{"compound": "CF adsorbed on bare Cu(111)", "system": "coverage 1.14 per nm², intact", "method": "r2SCAN+rVV10", "shortest bond from adsorbate C to surface Cu [angstrom]": 1.91, "largest Δd(C-F) on adsorption [angstrom]": 0.039}